Simulation summary

HfO2 (Pca21), Si on Hf's site next to interstitial H, charge 0, spin 1/2, about C1 symmetry, nucleus: O with 1 Si at 1.64 Å and 2 Hf at 2.12 to 2.23 Å, 1.64 Å from the atom with the most spin; r2SCAN on HSE06 geometries (remark: this charge is never the stable one; the electron may be partly the host's own; in a test radical the isotropic part was over 25% off the all-electron value); isotropic ¹⁷O hyperfine coupling a: -26.8 MHz; axial ¹⁷O hyperfine coupling b (A∥ = a + 2b): -5.59 MHz
alpha-alumina (R3̄c, No. 167), Ge incorporated on the Al sublattice paired with Hf incorporated on the Al sublattice, charge -1, spin 1/2, about C3 symmetry, nucleus: O with 2 Al at 1.78 to 1.79 Å and 1 Hf at 2.00 Å, 2.66 Å from the atom with the most spin, mean of 3 alike; PBEsol on HSE06 geometries; isotropic ¹⁷O hyperfine coupling a: -3.39 MHz; axial ¹⁷O hyperfine coupling b (A∥ = a + 2b): -3.20 MHz; quadrupole coupling eQVzz/h of ¹⁷O: -3.33 MHz; net spin on the atom (in its Voronoi cell): 0.026 electrons